First-principles data

BCu4Mg2Sc2 [I4/mmm, No. 139] | DFT (LDA) | density of states within about 0.2 eV of the Fermi level 0.585 states/eV per atom
AlMoRh [I4mm, No. 107] | PET-OMat-S (machine-learned potential) | lowest optical phonon at the zone centre (negative if imaginary) 171.2 cm⁻¹
Ti2TaAl5 [Pmm2] | DFT-r2SCAN | density of states within about 0.2 eV of the Fermi level 0.426 states/eV per atom
CsHgNaSe2 [I-4m2, No. 119] | vdW-DF-C09 | lowest optical phonon at the zone centre (negative if imaginary) 50.43 cm⁻¹
Li2O4Pd3 [Immm, No. 71] | r2SCAN+rVV10 | energy of formation -1.07 eV/atom
CoN2Ti4Zn [Amm2, No. 38], +2.4% (010) biaxial strain, out-of-plane dimension fixed | HISS | density of states within about 0.2 eV of the Fermi level 0.355 states/eV per atom | energy relative to the unstrained cell 19.51 meV/atom | mean in-plane stress, positive in tension 10.49 GPa
SrCaAu2Ga2 [P-3m1] | MACE-MPA-0 (machine-learned potential) | energy of formation -0.68 eV/atom
MgGa2 [P6/mmm] | DFT-PBEsol (remark: without LO-TO splitting) | top optical phonon 185 cm-1
NNbV2 [C2/m, No. 12] | PET-OMat-S (machine-learned potential) (remark: without LO-TO splitting) | top optical phonon 673 cm-1
VHfS3Se [P3m1] | rVV10 | volume 21.3 Å³/atom
CHf4N [Cmmm, No. 65] | DFT-HSE06 (remark: doubtful: it includes the strain energy of another functional's geometry) | energy of formation -1.00 eV/atom
Cu3Au-type CdPt3, +1.6% (001) biaxial strain, out-of-plane dimension fixed | DFT-r2SCAN | lowest optical phonon at the zone centre (negative if imaginary) 98.93 cm⁻¹